DFT results

When the point defect Va$_{\mathrm{Br}}^{0}$ (next to 1 Mn and 2 V) in monoclinic V$_2$MnBr$_6$ (C2/m) (27-atom supercell, referenced to the pure elements) is calculated with rVV10 (remark: not the ground state), the formation energy is 3.9 eV.